DFT results

GaAl₂AsSb₂ [I4̄m2]
functional: TASK
electron effective mass: 0.14 m_0

Na3SbO4 [P4122]
functional: PBEsol
electron effective mass: 0.37 m_0

Cd3HgGe2Te8 [C2]
functional: AM05
electron effective mass: 0.13 m_0

Ba₃SrTa₂O₉ [P3̄m1]
functional: r²SCAN
remark: doubtful: the result may have an error that comes from the set-up or the analysis
electron effective mass: 0.80 m_0

Ga4Si2SeS [I-4]
functional: GLLB-SC
electron effective mass: 0.29 m_0

IrSF [P3m1]
functional: r²SCAN+D3(BJ)
remark: doubtful
electron effective mass: 1.28 m_0

AgCuIn₂Te₄ [I4̄2m]
functional: r²SCAN
remark: doubtful: the gap is so narrow that the bands may be inverted
electron effective mass: 0.03 m_0

CoO₈Cl₂ [R3̄], free-standing 2D crystal, 2-layer
functional: rVV10
remark: doubtful
electron effective mass: 6.67 m_0

BaCaSnAsP [Cmc21]
functional: PBEsol
remark: doubtful
electron effective mass: 0.29 m_0

WMo₃Se₄Te₄ [Cm]
functional: HLE16
remark: doubtful
electron effective mass: 0.80 m_0

MgCdHgS₃ [Imm2]
functional: r²SCAN
electron effective mass: 0.17 m_0

In₄TeSe₂S [Pm]
functional: r²SCAN+D3(BJ)
electron effective mass: 0.14 m_0

Al₄P₂AsSb [P3m1]
functional: r²SCAN
electron effective mass: 0.38 m_0

Ga2Te5 [Cmc21]
functional: r²SCAN+D3(BJ)
electron effective mass: 0.30 m_0

Sr₈BiSb₂AsBr₄ [Pm]
functional: r²SCAN
electron effective mass: 0.28 m_0

BaMgY2O5 [Immm]
functional: HSE12
electron effective mass: 0.70 m_0

H₂P₂ZrO₆ [P3̄]
functional: r²SCAN
electron effective mass: 1.15 m_0

Cs2K2CdAsP [R3m]
functional: mBEEF
electron effective mass: 0.33 m_0

SrZnO₂ [Pna2₁]
functional: HSE06
electron effective mass: 0.37 m_0

Mg₂CdHgTe₂Se₂ [P1]
functional: WC
electron effective mass: 0.11 m_0

ZnPS₃ [P1̄]
functional: r²SCAN+D3(BJ)
electron effective mass: 0.73 m_0

Sn₂Pb₂HgSe₅ [Cm]
functional: r²SCAN
remark: doubtful: the gap is so narrow that the bands may be inverted
electron effective mass: 0.17 m_0

Pt₄SeS₇ [Pm]
functional: LDA
electron effective mass: 0.28 m_0

CsRbCa₂As₂ [P4mm]
functional: PBEsol
electron effective mass: 0.22 m_0